PBEsol ΔSCF on r²SCAN+rVV10 geometries run on hydroxyl-terminated hexagonal La2O3(0001) with a surface OH density of 10.0 nm⁻², Ta atom (in C12H29N3Ta; bonded to 3 N, and to 2 O of the surface) of the adsorbed product of the step O-H* + Ta(NtBu)(NEt2)3 → O-Ta(NtBu)(NEt2)2* + HNEt2, adsorption density 0.83 nm⁻² (remark: not checked against measurements; one of several forms of this termination; the surface is metastable, as it has a lower form; the product may have lower forms; a little less sure, as it converged slowly; less sure for a transition metal in a compound) finished: core-level Ta 4f7/2 binding-energy shift (relative to Ta bonded to 4 N in gaseous Ta(NtBu)(NEt2)3) = -1.14 eV
PBEsol ΔSCF on r²SCAN+rVV10 geometries run on bare θ-TaN(0001), ending in Ta, surface Ta atom (bonded to 3 N, and to N and Si of the adsorbate; 0.1 Å above the adsorbate-free surface's top heavy atom) beside reacted SiMe2(NMe2)2 (split into C4H12NSi (on Ta) and C2H6N (on Ta)), coverage 1.12 per nm² (remark: its lab check passed, but had no case like this; the surface is metastable, as it has a lower form; other products may be lower) finished: core-level Ta 4f7/2 binding-energy shift (relative to the substrate's own line) = -0.55 eV